First-principles data

Crystal  System  Functional  Remark  Reaction energy per molecule (from the uncoated surface and the gas, negative if favourable) [eV]
bare β-Mo2N(001)  ordered monolayer of the thiol C6H6S (R-SH → RS* + ½ H2, R = phenyl), 3.69 molecules per nm², 2 per cell  r2SCAN+rVV10 on rev-vdW-DF2 geometries  not checked against measurements; r2SCAN+rVV10's magnetism here may be an artefact; the uncoated surface has a lower, rebuilt form; a ring has leant over, and binds through its carbons  -2.68
ZrO2(001) (monoclinic, clean surface)  ordered monolayer of the sulfonic acid C18H38O3S (R-SO3H → RSO3* + H*, R = octadecyl, H* on a surface anion), coverage 2.48 molecules nm⁻², 2 per surface cell  optB88-vdW on rev-vdW-DF2 geometries  not checked against measurements; the surface may rebuild to a lower form; includes a rearrangement of the surface  -4.81